DFT results

[r2SCAN+rVV10] hydroxylated α-Al2O3(0001), with 15.3 bridging OH per nm², Ru atom (in a molecule with no bond to the surface; bonded to 7 C) of intact adsorbed tricarbonyl(2,3-dimethylbutadiene)ruthenium, coverage 0.73 per nm²: minimum bond distance r_min(Ru–C) = 1.91 angstrom, largest bond length d(Ru–C) = 2.22 angstrom, height above the topmost non-hydrogen atom of the adsorbate-free surface = 4.8 angstrom